Simulation summary

We ran HSE06 on a tetragonal AlAg4La5(101) slab [P4/mmm] (11.0 Å thick layer) and found that its calculated band gap E_g is 0.00 eV.
When a tetragonal Ru2PuSi2(100) slab [I4/mmm] (6.1 Å thick layer) is calculated with PBEsol, the magnetic moment is 1.03 μB/atom.
We ran r2SCAN+rVV10 on HfNi2Si2 [I4/mmm] and found that its density of states within about 0.4 eV of the Fermi energy is 0.538 states/eV per atom.
We ran DD-r2SCANH on triclinic Al3Ga5P5As3 [P1] and found that its calculated largest E_g near the Fermi energy is 1.170 eV and its calculated energy separation between the highest filled and lowest empty states is 1.170 eV.
We ran HSE12s on a (010) slab of ZrAuInTe3 (about 8 Å thick, orientation given in the ordered crystal's axes, with silver in place of the outermost indium) and found that its density of states within about 0.2 eV of the Fermi energy is 0.118 states/eV per atom.
We ran vdW-DF on Li replacing Si (next to 1 C) in monoclinic Ge5Si2C9 [Pm] (doped with 25% lithium) and found that its density of states within about 0.4 eV of the Fermi energy is 0.149 states/eV per atom.
We ran PBEsol+DMFT on O replacing F (site 2 of 2) in monoclinic MnAg2F6 [C2/m] (doped with 5.56% oxygen) and found that its maximum PM-phase persistent d-shell moment is 2.979 μB and its highest instantaneous on-site magnetic moment of the d electrons is 3.100 μB.
When a neutral Ge monovacancy (4-fold site) in tetragonal NbNiGe2 [P4/nmm] (32-atom simulation cell) is calculated with HSE06, the density of states within about 0.4 eV of the Fermi energy is 0.348 states/eV per atom, the DOS spin polarization near E_F is -10.99 % and the max. atomic spin moment m_s is 0.575 μB.